Simulation summary

tetragonal cobaltic fluoride (CoF$_{3}$) (#141) was studied in a study of an altermagnet's splitting in HSE06 (with r2SCAN+U's k-mesh correction), where its HSE06 mean altermagnetic band splitting equals 0.045 eV. Rb3Co2O5 (C2/m) (transition: Néel) was studied in r2SCAN+U fit to orders, where its Curie–Weiss temperature Θ$_{CW}$ from exchange parameters fitted to magnetic orderings equals -1318 K, its magnon band width W$_{mag}$ (fit to spin configurations) equals 136 meV and its spin-wave speed c from a spin model fitted to the energies of magnetic orderings equals 48.4 km s⁻¹. cubic Ir$_{3}$AgZn$_{4}$ (#229) was studied in r2SCAN, where its shear modulus G equals 81.7 GPa and its Young's modulus E equals 216 GPa. Within r2SCAN+U, tetragonal CoMnFeO$_{4}$ (#91) is found to have a heat of formation of -1.70 eV atom⁻¹. RbLa2I4Br (I4/mcm) was studied in HSE06+D3, where its heat of formation equals -1.72 eV atom⁻¹. rhombohedral actinium oxyfluoride (AcOF) (#166) was studied in r2SCAN+rVV10, where its average volume per atom equals 17.6 Å³/atom. Within PBEsol+U+V, cubic KNiCrF$_{6}$ (#216) (element: Ni) is found to have a mean linear-response U of 8.39 eV, a mean linear-response V (metal–ligand) of 1.33 eV and a fraction of d character at the top of the valence band in PBEsol+U+V of 44 %. Within BEEF-vdW against the same mixture, LiPrPb6 (Fm-3m) (compare: mixture) is found to have a formation energy from competing phases (BEEF-vdW) of 28 meV atom⁻¹. orthorhombic Ti$_{3}$Sn was studied in r2SCAN, where its heat of formation equals -0.33 eV atom⁻¹. LuTaO4 (P2/c) was studied in HSE06, where its calculated E$_{gap}$ equals 5.72 eV. rhombohedral Pb$_{6}$Cr$_{2}$O$_{9}$ (#155) was studied in r2SCAN, where its magnetic moment per atom equals 0.00 μB/atom. orthorhombic Ca$_{3}$InP$_{3}$ (#62) was studied in HSEsol, where its magnetic moment per atom equals 0.00 μB/atom. tetragonal KCoO$_{2}$ (#82) was studied in r2SCAN+U, where its heat of formation equals -1.41 eV atom⁻¹. orthorhombic Cr$_{3}$F$_{8}$ (#65) was studied in r2SCAN+U, where its magnetic moment per atom equals 0.00 μB/atom. tetragonal BaCu$_{2}$P$_{2}$ (#139) was studied in r2SCAN, where its heat of formation equals -0.58 eV atom⁻¹. monoclinic KAu$_{3}$Sn$_{2}$ (#15) was studied in r2SCAN, where its heat of formation equals -0.22 eV atom⁻¹.